K2AgAuH6 (I4/mmm)
functional: r2SCAN meta-GGA
formation energy: -0.2 eV/atom

Ag3HfS4 (P-43m)
functional: r²SCAN+rVV10
N(E_F): 0.70 per eV per atom

SrCa2(PO4)2 (R-3m)
functional: r2SCAN meta-GGA
n-type DOS effective mass: 2.9 m_e
effective conduction band density of states (300 K): 1.3e+20 per cm³
energy offset of the second conduction band from the first: 0.00 eV
hole effective mass: 3.3 m_e
density of states effective mass of holes: 6.2 m_e
VB effective density of states at 300 K: 3.9e+20 per cm³

Na3Tl3VBr8 (R-3m)
functional: HSE06 hybrid DFT
calculated smallest direct gap: 3.09 eV
calculated E_gap with SO coupling: 2.81 eV

YbPt4Hg (F-43m)
functional: r2SCAN meta-GGA
interband contribution to ε_2 at 3 eV: 18
interband contribution to ε_2 at 5 eV: 7.1

FeTi3Sb2(PO4)6 (R3)
functional: r²SCAN+U
μ_0M_s: 0.14 T

Mg2RhTe (Cmcm)
functional: r2SCAN meta-GGA
interband contribution to ε_2 at 0.5 eV: 13
interband contribution to ε_2 at 0.75 eV: 5.8
interband contribution to ε_2 at 1 eV: 4.9
interband contribution to ε_2 at 1.25 eV: 3.7
interband contribution to ε_2 at 1.5 eV: 4.6
interband contribution to ε_2 at 2 eV: 9.1

Sc3Ru2Si4 (C2/m)
functional: r2SCAN meta-GGA
formation energy: -0.9 eV/atom

Fr3LiF4 (C2/m)
functional: r2SCAN meta-GGA
average Bader charge of Fr: 0.91 e
average Bader charge of Li: 0.90 e
average Bader charge of F: -0.91 e

HfTa2NbC4 (P2/m)
functional: r2SCAN meta-GGA
bulk elastic modulus: 309 GPa

Ba2Au4Ga3Si (P-4m2)
functional: r2SCAN meta-GGA
modulus of rigidity (G): 22.6 GPa
elastic modulus (E): 61.1 GPa
Poisson's ratio (μ): 0.35
ρ: 9.59 g cm⁻³
hydrostatic bulk modulus: 69.1 GPa
universal anisotropy index A^U: 0.81

Ta6W5Al (Immm)
functional: r2SCAN meta-GGA
N(E_F): 0.63 per eV per atom